Compound & Space group & System & Theory & Result \\
\hline
WO$_3$ (tungstic oxide) & P4/nmm, No. 129 & (001) in-plane biaxial strain of -1% & DFT-PBE & lowest zone-center optical phonon frequency (negative if imaginary) -100.1 cm⁻¹ \\
Sr$_2$CaTi$_3$O$_9$ & Cmmm, No. 65 & - & SevenNet-0 (machine-learned potential) & lowest zone-center optical phonon frequency (negative if imaginary) -123.3 cm⁻¹ \\
CaSrTi2O6 & Amm2 & - & DFT-PBEsol & lowest zone-center optical phonon frequency (negative if imaginary) -36.57 cm⁻¹; relative permittivity ε$_r$ (electronic contribution, averaged over directions) 5.947; isotropically averaged refractive index n(λ → ∞) 2.439 \\
Pb6S5Se & P-3m1 & - & DFT (LDA) & lowest zone-center optical phonon frequency (negative if imaginary) 30.28 cm⁻¹ \\